Crystal  Space group  Case  Method  Result
LaLuTa2O8  C2  -2.4% biaxial strain in the (100) plane  MACE-MPA-0 (machine-learned potential)  mean atomic volume 12.6 Å³/atom
orthorhombic NaCoCl3  Cmcm, #63  +0.8% (001) biaxial strain  PBEsol  distance from sodium to the furthest atom in its first coordination sphere 3.068 angstrom